Simulation summary

## HfZrO4 (Pc), interstitial O next to interstitial O, an ordered alloy, in its lowest form at each charge
DD-r2SCAN results
remark: not checked against measurements
algebraically smallest eigenvalue of Pij, the elastic dipole tensor, in the +2 charge state with EF at the valence-band edge (positive if the crystal expands): 12.2 eV
middle of the three eigenvalues of the elastic dipole P, charge state q = +2, Fermi level pinned at the VBM, P > 0 for expansion: 23.4 eV
largest elastic dipole eigenvalue at charge +2, Fermi energy at the valence-band maximum (positive if the lattice expands): 35.5 eV

## germanium-I, F_{i} center, most favourable atomic arrangement for each defect charge
DD-r2SCAN results
algebraically smallest eigenvalue of Pij, the elastic dipole tensor, in the +1 charge state with EF at the valence-band edge (positive if the crystal expands): 4.6 eV
middle of the three eigenvalues of the elastic dipole P, charge state q = +1, Fermi level pinned at the VBM, P > 0 for expansion: 4.8 eV
largest elastic dipole eigenvalue at charge +1, Fermi energy at the valence-band maximum (positive if the lattice expands): 15.8 eV

## alpha-quartz silica (P3_221), nearest-neighbor Li_{i}–Vac_{Si} pair, most favourable atomic arrangement for each defect charge
DFT-HSE06 results
remark: the supercell may bias an open shell's anisotropy; not checked against measurements
algebraically smallest eigenvalue of Pij, the elastic dipole tensor, in the -2 charge state with EF at the valence-band edge (positive if the crystal expands): -7.0 eV
middle of the three eigenvalues of the elastic dipole P, charge state q = -2, Fermi level pinned at the VBM, P > 0 for expansion: 3.0 eV
largest elastic dipole eigenvalue at charge -2, Fermi energy at the valence-band maximum (positive if the lattice expands): 11.1 eV

## 4H-silicon carbide, F_{C} center, most favourable atomic arrangement for each defect charge
DD-r2SCAN results
remark: not checked against measurements
algebraically smallest eigenvalue of Pij, the elastic dipole tensor, in the +3 charge state with EF at the valence-band edge (positive if the crystal expands): -1.7 eV
middle of the three eigenvalues of the elastic dipole P, charge state q = +3, Fermi level pinned at the VBM, P > 0 for expansion: 10.1 eV
largest elastic dipole eigenvalue at charge +3, Fermi energy at the valence-band maximum (positive if the lattice expands): 12.3 eV

## baddeleyite (zirconia), Na_{i} center, lowest-energy structure on the migration pathway
DFT-HSE06 results
remark: a rival form or path lies close; not checked against measurements
algebraically smallest eigenvalue of Pij, the elastic dipole tensor, in the +1 charge state with EF at the valence-band edge (positive if the crystal expands): 3.3 eV
middle of the three eigenvalues of the elastic dipole P, charge state q = +1, Fermi level pinned at the VBM, P > 0 for expansion: 11.0 eV
largest elastic dipole eigenvalue at charge +1, Fermi energy at the valence-band maximum (positive if the lattice expands): 14.3 eV

## sinoite (disilicon dinitride oxide), nearest-neighbor H_{i}–B_{Si} pair, most favourable atomic arrangement for each defect charge
HSEsol results
remark: not checked against measurements
algebraically smallest eigenvalue of Pij, the elastic dipole tensor, in the 0 charge state (positive if the crystal expands): -7.2 eV
intermediate principal elastic dipole component, charge 0 (sign convention: positive = expansive): -4.1 eV
largest principal value of the elastic dipole tensor in charge state 0 (positive for lattice expansion): 5.1 eV

## monoclinic HfO2 (P21/c), Ta on Hf's site, in its lowest form at each charge
DFT-r2SCAN results
remark: the supercell may bias an open shell's anisotropy; not checked against measurements
algebraically smallest eigenvalue of Pij, the elastic dipole tensor, in the -1 charge state with EF at the valence-band edge (positive if the crystal expands): -1.7 eV
middle of the three eigenvalues of the elastic dipole P, charge state q = -1, Fermi level pinned at the VBM, P > 0 for expansion: -0.6 eV
largest elastic dipole eigenvalue at charge -1, Fermi energy at the valence-band maximum (positive if the lattice expands): 6.0 eV

## CuAu-I ordered InGaAs2, Cu_{Ga} center, ordered phase of the alloy, minimum-energy defect configuration at each q
DFT-r2SCAN results
remark: not checked against measurements
algebraically smallest eigenvalue of Pij, the elastic dipole tensor, in the -2 charge state with EF at the valence-band edge (positive if the crystal expands): -3.5 eV
middle of the three eigenvalues of the elastic dipole P, charge state q = -2, Fermi level pinned at the VBM, P > 0 for expansion: -3.5 eV
largest elastic dipole eigenvalue at charge -2, Fermi energy at the valence-band maximum (positive if the lattice expands): 1.1 eV

## C (Fd-3m), interstitial As, in the lowest form on its migration path
DFT-HSE06 results
remark: the same calculation in r2SCAN missed its lab check
algebraically smallest eigenvalue of Pij, the elastic dipole tensor, in the +1 charge state with EF at the valence-band edge (positive if the crystal expands): 43.1 eV
middle of the three eigenvalues of the elastic dipole P, charge state q = +1, Fermi level pinned at the VBM, P > 0 for expansion: 48.6 eV
largest elastic dipole eigenvalue at charge +1, Fermi energy at the valence-band maximum (positive if the lattice expands): 93.0 eV

## rutile SnO2 (P42/mnm), F on O's site next to a vacancy of O, in its lowest form at each charge
DFT-HSE06 results
remark: the pair may not be bound; not checked against measurements
algebraically smallest eigenvalue of Pij, the elastic dipole tensor, in the +3 charge state with EF at the valence-band edge (positive if the crystal expands): -13.1 eV
middle of the three eigenvalues of the elastic dipole P, charge state q = +3, Fermi level pinned at the VBM, P > 0 for expansion: 9.6 eV
largest elastic dipole eigenvalue at charge +3, Fermi energy at the valence-band maximum (positive if the lattice expands): 17.0 eV

## B20 cobalt monosilicide (P2_13), Sb_{Co} center
DFT-r2SCAN results
remark: not checked against measurements
lowest principal elastic dipole moment (positive sign: defect expands the lattice): 23.4 eV
P2, elastic dipole tensor eigenvalue with P1 ≤ P2 ≤ P3 (positive for expansion): 23.4 eV
P1 (elastic dipole principal values ordered P1 ≥ P2 ≥ P3, positive for dilatation of the crystal): 28.2 eV

## wurtzite zinc oxide (P6_3mc), Vac_{O} center, most favourable atomic arrangement for each defect charge
DFT-r2SCAN results
remark: not checked against measurements
algebraically smallest eigenvalue of Pij, the elastic dipole tensor, in the +2 charge state with EF at the valence-band edge (positive if the crystal expands): 12.0 eV
middle of the three eigenvalues of the elastic dipole P, charge state q = +2, Fermi level pinned at the VBM, P > 0 for expansion: 14.7 eV
largest elastic dipole eigenvalue at charge +2, Fermi energy at the valence-band maximum (positive if the lattice expands): 14.7 eV

## hcp ruthenium, F_{i} center, lowest-energy structure on the migration pathway
RPBE results
remark: the same calculation in PBEsol missed its lab check
lowest principal elastic dipole moment (positive sign: defect expands the lattice): 22.8 eV
P2, elastic dipole tensor eigenvalue with P1 ≤ P2 ≤ P3 (positive for expansion): 22.8 eV
P1 (elastic dipole principal values ordered P1 ≥ P2 ≥ P3, positive for dilatation of the crystal): 35.5 eV

## bixbyite indium oxide, Fe_{In} center, most favourable atomic arrangement for each defect charge
DFT-HSE06 results
remark: the supercell may bias an open shell's anisotropy; not checked against measurements
algebraically smallest eigenvalue of Pij, the elastic dipole tensor, in the 0 charge state (positive if the crystal expands): -7.8 eV
intermediate principal elastic dipole component, charge 0 (sign convention: positive = expansive): -7.4 eV
largest principal value of the elastic dipole tensor in charge state 0 (positive for lattice expansion): -6.7 eV

## wurtzite AlN (P63mc), S on N's site next to a vacancy of N, in the lowest form on its migration path
DD-r2SCAN results
remark: the pair may not be bound; a rival form or path lies close; not checked against measurements
algebraically smallest eigenvalue of Pij, the elastic dipole tensor, in the +2 charge state with EF at the valence-band edge (positive if the crystal expands): 9.8 eV
middle of the three eigenvalues of the elastic dipole P, charge state q = +2, Fermi level pinned at the VBM, P > 0 for expansion: 10.6 eV
largest elastic dipole eigenvalue at charge +2, Fermi energy at the valence-band maximum (positive if the lattice expands): 24.9 eV

## beta-gallium oxide, He_{i} center, lowest-energy structure on the migration pathway
DFT-HSE06 results
remark: not checked against measurements
algebraically smallest eigenvalue of Pij, the elastic dipole tensor, in the 0 charge state (positive if the crystal expands): 2.3 eV
intermediate principal elastic dipole component, charge 0 (sign convention: positive = expansive): 5.8 eV
largest principal value of the elastic dipole tensor in charge state 0 (positive for lattice expansion): 7.4 eV

## zinc-blende SiGe, nearest-neighbor P_{Ge}–Ga_{Si} pair, ordered phase of the alloy, minimum-energy defect configuration at each q
DFT-r2SCAN results
remark: not checked against measurements
algebraically smallest eigenvalue of Pij, the elastic dipole tensor, in the 0 charge state (positive if the crystal expands): -1.5 eV
intermediate principal elastic dipole component, charge 0 (sign convention: positive = expansive): -1.5 eV
largest principal value of the elastic dipole tensor in charge state 0 (positive for lattice expansion): -1.2 eV

## corundum (alumina), nearest-neighbor H_{i}–Vac_{Al} pair, most favourable atomic arrangement for each defect charge
DFT-r2SCAN results
remark: not checked against measurements
algebraically smallest eigenvalue of Pij, the elastic dipole tensor, in the -2 charge state with EF at the valence-band edge (positive if the crystal expands): -1.8 eV
middle of the three eigenvalues of the elastic dipole P, charge state q = -2, Fermi level pinned at the VBM, P > 0 for expansion: 9.0 eV
largest elastic dipole eigenvalue at charge -2, Fermi energy at the valence-band maximum (positive if the lattice expands): 13.2 eV

## zinc-blende GaAs (F-43m), F on As's site, in its lowest form at each charge
DFT-r2SCAN results
algebraically smallest eigenvalue of Pij, the elastic dipole tensor, in the 0 charge state (positive if the crystal expands): -12.2 eV
intermediate principal elastic dipole component, charge 0 (sign convention: positive = expansive): -6.8 eV
largest principal value of the elastic dipole tensor in charge state 0 (positive for lattice expansion): 1.7 eV

## β-silicon nitride, Re_{Si} center, most favourable atomic arrangement for each defect charge
DFT-r2SCAN results
remark: not checked against measurements
algebraically smallest eigenvalue of Pij, the elastic dipole tensor, in the -1 charge state with EF at the valence-band edge (positive if the crystal expands): 6.0 eV
middle of the three eigenvalues of the elastic dipole P, charge state q = -1, Fermi level pinned at the VBM, P > 0 for expansion: 17.3 eV
largest elastic dipole eigenvalue at charge -1, Fermi energy at the valence-band maximum (positive if the lattice expands): 18.4 eV

## wurtzite gallium nitride (P6_3mc), Co_{i} center, most favourable atomic arrangement for each defect charge
DD-r2SCAN results
remark: not checked against measurements
algebraically smallest eigenvalue of Pij, the elastic dipole tensor, in the +2 charge state with EF at the valence-band edge (positive if the crystal expands): 8.6 eV
middle of the three eigenvalues of the elastic dipole P, charge state q = +2, Fermi level pinned at the VBM, P > 0 for expansion: 17.6 eV
largest elastic dipole eigenvalue at charge +2, Fermi energy at the valence-band maximum (positive if the lattice expands): 17.6 eV

## BN (boron nitride) (F-43m), H_{i} center, most favourable atomic arrangement for each defect charge
DFT-r2SCAN results
remark: not checked against measurements
algebraically smallest eigenvalue of Pij, the elastic dipole tensor, in the +1 charge state with EF at the valence-band edge (positive if the crystal expands): 3.5 eV
middle of the three eigenvalues of the elastic dipole P, charge state q = +1, Fermi level pinned at the VBM, P > 0 for expansion: 5.4 eV
largest elastic dipole eigenvalue at charge +1, Fermi energy at the valence-band maximum (positive if the lattice expands): 22.1 eV

## α-quartz germanium dioxide, Vac_{O} center, most favourable atomic arrangement for each defect charge
DFT-HSE06 results
remark: not checked against measurements
algebraically smallest eigenvalue of Pij, the elastic dipole tensor, in the 0 charge state (positive if the crystal expands): -6.9 eV
intermediate principal elastic dipole component, charge 0 (sign convention: positive = expansive): -1.4 eV
largest principal value of the elastic dipole tensor in charge state 0 (positive for lattice expansion): 0.4 eV

## MnP-type NiSi (Pnma), In on Ni's site
DFT-PBEsol results
remark: not checked against measurements
lowest principal elastic dipole moment (positive sign: defect expands the lattice): 13.7 eV
P2, elastic dipole tensor eigenvalue with P1 ≤ P2 ≤ P3 (positive for expansion): 18.9 eV
P1 (elastic dipole principal values ordered P1 ≥ P2 ≥ P3, positive for dilatation of the crystal): 19.7 eV

## c-silicon, N_{i} center, most favourable atomic arrangement for each defect charge
DFT-HSE06 results
algebraically smallest eigenvalue of Pij, the elastic dipole tensor, in the 0 charge state (positive if the crystal expands): -9.0 eV
intermediate principal elastic dipole component, charge 0 (sign convention: positive = expansive): 4.2 eV
largest principal value of the elastic dipole tensor in charge state 0 (positive for lattice expansion): 12.8 eV

## InGaZnO4 (No. 10), technetium at the gallium position, cation-ordered supercell, global-minimum configuration found per charge state
DFT-HSE06 results
remark: the supercell may bias an open shell's anisotropy; not checked against measurements
algebraically smallest eigenvalue of Pij, the elastic dipole tensor, in the 0 charge state (positive if the crystal expands): 5.5 eV
intermediate principal elastic dipole component, charge 0 (sign convention: positive = expansive): 6.8 eV
largest principal value of the elastic dipole tensor in charge state 0 (positive for lattice expansion): 11.6 eV

## body-centered cubic molybdenum, nearest-neighbor Vac_{Mo}–Al_{Mo} pair, lowest-energy structure on the migration pathway
DFT-PBEsol results
remark: a rival form or path lies close; this method missed its lab check
lowest principal elastic dipole moment (positive sign: defect expands the lattice): -13.0 eV
P2, elastic dipole tensor eigenvalue with P1 ≤ P2 ≤ P3 (positive for expansion): -11.2 eV
P1 (elastic dipole principal values ordered P1 ≥ P2 ≥ P3, positive for dilatation of the crystal): -11.2 eV

## cubic scandium oxide (Ia-3), F_{O} center, most favourable atomic arrangement for each defect charge
DFT-HSE06 results
remark: the supercell may bias an open shell's anisotropy; not checked against measurements
algebraically smallest eigenvalue of Pij, the elastic dipole tensor, in the 0 charge state (positive if the crystal expands): 3.3 eV
intermediate principal elastic dipole component, charge 0 (sign convention: positive = expansive): 4.6 eV
largest principal value of the elastic dipole tensor in charge state 0 (positive for lattice expansion): 5.2 eV

## hexagonal La2O3 (P-3m1), N on O's site next to N on O's site, in its lowest form at each charge
DD-r2SCAN results
remark: the supercell may bias an open shell's anisotropy; not checked against measurements
algebraically smallest eigenvalue of Pij, the elastic dipole tensor, in the +3 charge state with EF at the valence-band edge (positive if the crystal expands): 5.1 eV
middle of the three eigenvalues of the elastic dipole P, charge state q = +3, Fermi level pinned at the VBM, P > 0 for expansion: 5.8 eV
largest elastic dipole eigenvalue at charge +3, Fermi energy at the valence-band maximum (positive if the lattice expands): 16.8 eV

## fluorite calcium fluoride, H_{i} center, most favourable atomic arrangement for each defect charge
DFT-HSE06 results
remark: not checked against measurements
algebraically smallest eigenvalue of Pij, the elastic dipole tensor, in the +1 charge state with EF at the valence-band edge (positive if the crystal expands): 1.1 eV
middle of the three eigenvalues of the elastic dipole P, charge state q = +1, Fermi level pinned at the VBM, P > 0 for expansion: 2.0 eV
largest elastic dipole eigenvalue at charge +1, Fermi energy at the valence-band maximum (positive if the lattice expands): 7.6 eV

## cubic Y2O3 (Ia-3), Ni on Y's site, in its lowest form at each charge
DD-r2SCAN results
remark: the supercell may bias an open shell's anisotropy; not checked against measurements
algebraically smallest eigenvalue of Pij, the elastic dipole tensor, in the 0 charge state (positive if the crystal expands): -18.1 eV
intermediate principal elastic dipole component, charge 0 (sign convention: positive = expansive): -11.4 eV
largest principal value of the elastic dipole tensor in charge state 0 (positive for lattice expansion): -9.1 eV